the gas-phase dissociative electron attachment e⁻ + MoBr(CO)2 → Mo(CO)2 + Br⁻ | B2GP-PLYP-D3(BJ)//ωB97X-D3(BJ) (remark: not checked against measurements; a ground state's spin is unsure) | thermodynamic threshold energy at 0 K 0.40 eV
gas-phase dipolar dissociation e⁻ + PdCl → Pd⁺ + Cl⁻ + e⁻ | r2SCAN-D4//ωB97X-D3(BJ) (remark: not checked against measurements) | thermodynamic threshold energy at 0 K 7.98 eV
gas-phase dissociative electron attachment e⁻ + c-C4H2F4 → C4H2F3 (SMILES F[C]1C=CC1(F)F) + F⁻, parent molecule: 3,3,4,4-tetrafluorocyclobutene | r2SCAN-D4//ωB97X-D3(BJ) (remark: not checked against measurements) | thermodynamic threshold energy at 0 K 1.39 eV
dissociative ionization of gaseous NiCl2(AsH3) to NiCl2⁺ + AsH3 + 2e⁻ by electron impact | PBE0-D3(BJ)//ωB97X-D3(BJ) (remark: not checked against measurements; a ground state's spin is unsure) | thermodynamic threshold energy at 0 K 11.95 eV
the gas-phase dissociative ionization e⁻ + MoBr2(CO)3 → MoBr2(CO)2 + CO⁺ + 2 e⁻ | PBE0-D3(BJ)//ωB97X-D3(BJ) (remark: not checked against measurements; a ground state's spin is unsure) | thermodynamic threshold energy at 0 K 15.08 eV
gas-phase dissociative electron attachment e⁻ + YMeCl2 → YMeCl⁻ + Cl | CCSD(T)//ωB97X-D3(BJ) (remark: not checked against measurements) | thermodynamic threshold energy at 0 K 3.98 eV
the gas-phase dissociative electron attachment e⁻ + TiMe4 → TiMe3 + CH3⁻ | B2GP-PLYP-D3(BJ)//ωB97X-D3(BJ) (remark: not checked against measurements) | thermodynamic threshold energy at 0 K 2.78 eV
the gas-phase dissociative ionization e⁻ + AlCl3(NCMe) → AlCl2(NCMe)⁺ + Cl + 2 e⁻, NCMe: acetonitrile | CCSD(T)//ωB97X-D3(BJ) (remark: not checked against measurements) | thermodynamic threshold energy at 0 K 11.04 eV
gas-phase dissociative ionization e⁻ + Mo(cod)(CO) → Mo(cod)⁺ + CO + 2 e⁻, cod: 1,5-cyclooctadiene | B2GP-PLYP-D3(BJ)//ωB97X-D3(BJ) (remark: not checked against measurements; a ground state's spin is unsure) | thermodynamic threshold energy at 0 K 8.05 eV
dissociative electron attachment to gas-phase AlHBr yielding AlBr⁻ + H | ωB97M-V//ωB97X-D3(BJ) (remark: not checked against measurements) | thermodynamic threshold energy at 0 K 1.22 eV
gas-phase ion-pair formation e⁻ + SiH3(nPr) → SiH2(nPr)⁺ + H⁻ + e⁻ | PBE0-D3(BJ)//ωB97X-D3(BJ) (remark: not checked against measurements) | thermodynamic threshold energy at 0 K 10.08 eV
gas-phase dissociative electron attachment e⁻ + GaMe2(OH) → GaMe(OH) + CH3⁻ | B2GP-PLYP-D3(BJ)//ωB97X-D3(BJ) (remark: not checked against measurements) | thermodynamic threshold energy at 0 K 3.18 eV
gas-phase dissociative ionization e⁻ + SiH3(OMe) → SiH3⁺ + OCH3 + 2 e⁻ | CCSD(T)//ωB97X-D3(BJ) (remark: not checked against measurements) | thermodynamic threshold energy at 0 K 12.83 eV
gas-phase dissociative electron attachment e⁻ + IrCp → Ir + Cp⁻ | ωB97M-V//ωB97X-D3(BJ) (remark: not checked against measurements; includes a large, rough spin-orbit shift) | thermodynamic threshold energy at 0 K 1.12 eV
the gas-phase dissociative ionization e⁻ + NHMe → NMe + H⁺ + 2 e⁻, parent molecule: methylaminyl radical | B2GP-PLYP-D3(BJ)//ωB97X-D3(BJ) (remark: not checked against measurements) | thermodynamic threshold energy at 0 K 17.09 eV
gas-phase dissociative electron attachment e⁻ + Al(C5Me5)Me → Al(C5Me5) + CH3⁻ | PBE0-D3(BJ)//ωB97X-D3(BJ) (remark: not checked against measurements) | thermodynamic threshold energy at 0 K 1.25 eV